First-principles data

glassy 31.6Al2O3·43.4HfO2·25TiO2 by r²SCAN with HSE06's shift (remark: a learned potential made the glass) → theoretical Tauc gap 4.42 eV, RI at 633 nm 1.962
amorphous Ge13Se87 by r²SCAN with HSE06's shift (remark: a learned potential made the glass; this method failed a lab check: Tauc gap, between like materials) → theoretical Tauc gap 1.70 eV
glassy Ga5Ge11As25Te59 by r²SCAN with HSE06's shift (remark: a learned potential made the glass; this method failed a lab check: Tauc gap, between like materials) → theoretical Tauc gap 0.689 eV
glassy 20.5Bi2O3·8.4TiO2·71.1TeO2 by r²SCAN with HSE06's shift (remark: a learned potential made the glass) → theoretical Tauc gap 3.63 eV, RI at 633 nm 2.256
amorphous Al39Ba25Zr20Si16 oxide by r²SCAN with HSE06's shift (remark: a learned potential made the glass) → theoretical Tauc gap 5.59 eV, RI at 633 nm 1.764
glassy (HfO2)0.84(ZrO2)0.16 by r²SCAN with HSE06's shift (remark: a learned potential made the glass) → theoretical Tauc gap 5.30 eV, RI at 633 nm 2.110
glassy 85TiO2·15BaO by r²SCAN with HSE06's shift (remark: a learned potential made the glass) → theoretical Tauc gap 4.17 eV, RI at 633 nm 2.250
glassy Ge30Si16Se54 by r²SCAN with HSE06's shift (remark: a learned potential made the glass; this method failed a lab check: Tauc gap, between like materials) → theoretical Tauc gap 1.30 eV
glassy 70.1SiO2·22.7B2O3·7.1Y2O3 by r²SCAN with HSE06's shift (remark: a learned potential made the glass) → theoretical Tauc gap 6.74 eV, RI at 633 nm 1.527
glassy (HfO2)0.87(ZrO2)0.13 by r²SCAN with HSE06's shift (remark: a learned potential made the glass) → theoretical Tauc gap 5.29 eV, RI at 633 nm 2.108
amorphous Hf75Al25 oxynitride with 25% N by r²SCAN with HSE06's shift (remark: a learned potential made the glass) → theoretical Tauc gap 3.76 eV, RI at 633 nm 2.202
amorphous Al76Zr24 oxide by r²SCAN with HSE06's shift (remark: a learned potential made the glass) → theoretical Tauc gap 5.56 eV, RI at 633 nm 1.822
glassy 72HfO2·28SiO2 by r²SCAN with HSE06's shift (remark: a learned potential made the glass) → theoretical Tauc gap 5.71 eV, RI at 633 nm 1.932
glassy 36.5Al2O3·54HfO2·9.5Ta2O5 by r²SCAN with HSE06's shift (remark: a learned potential made the glass) → theoretical Tauc gap 5.37 eV, RI at 633 nm 1.913
glassy 53Al2O3·36Ta2O5·11La2O3 by r²SCAN with HSE06's shift (remark: a learned potential made the glass) → theoretical Tauc gap 4.99 eV, RI at 633 nm 1.887
glassy 35.1Al2O3·44.6HfO2·20.3ZrO2 by r²SCAN with HSE06's shift (remark: a learned potential made the glass) → theoretical Tauc gap 5.50 eV, RI at 633 nm 1.923
glassy Ga25Ge14Se61 by r²SCAN with HSE06's shift (remark: a learned potential made the glass; this method failed a lab check: Tauc gap, between like materials) → theoretical Tauc gap 1.64 eV
glassy 53.8Al2O3·46.2HfO2 by r²SCAN with HSE06's shift (remark: a learned potential made the glass) → theoretical Tauc gap 5.90 eV, RI at 633 nm 1.828
glassy Ge10Si22Te24Se44 by r²SCAN with HSE06's shift (remark: a learned potential made the glass; this method failed a lab check: Tauc gap, between like materials) → theoretical Tauc gap 1.38 eV
glassy Ge24As14Se62 by r²SCAN with HSE06's shift (remark: a learned potential made the glass; this method failed a lab check: Tauc gap, between like materials) → theoretical Tauc gap 1.58 eV
glassy 66SnO2·27.7ZnO·6.4In2O3 by r²SCAN with HSE06's shift (remark: a learned potential made the glass) → theoretical Tauc gap 2.09 eV, RI at 633 nm 2.092
amorphous Si41Ge27B16P16 oxide by r²SCAN with HSE06's shift (remark: a learned potential made the glass) → theoretical Tauc gap 5.34 eV, RI at 633 nm 1.530
glassy 71.4SiO2·20.5MgO·8.1P2O5 by r²SCAN with HSE06's shift (remark: a learned potential made the glass) → theoretical Tauc gap 7.11 eV, RI at 633 nm 1.493
glassy 51TiO2·49BaO by r²SCAN with HSE06's shift (remark: a learned potential made the glass) → theoretical Tauc gap 4.74 eV, RI at 633 nm 1.972